Computed values

According to r2SCAN+SOC, the Sr(Ca) defect in CaYS2 [#194] (1 out of 8) has an average DOS within approximately ±0.4 eV of the Fermi level of 0.341 states/eV per atom.
According to DFT (r2SCAN), a (10-10)-oriented surface of Mg2NiSi [#194] (slab thickness = 7.1 Å) has an average DOS within approximately ±0.4 eV of the Fermi level of 0.414 states/eV per atom.
At the DFT (PBEsol) level, AgCd2GaO4 [#121] (remark: doubtful: the average over energy may be far from the value at the Fermi level itself, and can even change the other way) shows an average DOS within approximately ±0.4 eV of the Fermi level of 0.266 states/eV per atom.
According to DFT (PBEsol), Ag10Au2AlSn3 [#25] (close dopant pair) has an average DOS within approximately ±0.4 eV of the Fermi level of 0.278 states/eV per atom and a binding energy Eb of the defect pair (negative for attraction) of 0.108 eV.